Simulation summary

compound & symmetry & system & method & remark & result \\
\hline
La2AsSe & Pmmn & - & HSE06 & - & density of states N(E) averaged over approximately E$_F$ ± 0.4 eV 0.304 states/eV per atom \\
tetragonal perovskite potassium niobate & - & hafnium-for-niobium substitution, 1 in 6 & AM05 & doubtful: the moment doesn't fit the electron count, so bands are partly filled on this k-mesh & net magnetic moment of the simulation cell (spin only) 0.525 μB; highest spin moment of any atom 0.043 μB \\
Cs$_2$NiCl$_5$ & #107 & - & r2SCAN & - & arithmetic mean of the Voigt and Reuss shear moduli 6.21 GPa; Hill-averaged Young's modulus 15.96 GPa; single-crystal elastic constant C11 18.52 GPa; single-crystal elastic constant C12 7.23 GPa; single-crystal elastic constant C13 10.03 GPa; single-crystal elastic constant C33 20.04 GPa \\
Mg$_2$RhGa & #194 & neutral rhodium-on-magnesium antisite defect, 32-atom cell & r2SCAN & - & mean outward relaxation of the nearest neighbours around the defect -0.131 angstrom; maximum change in position of a host atom 0.566 angstrom \\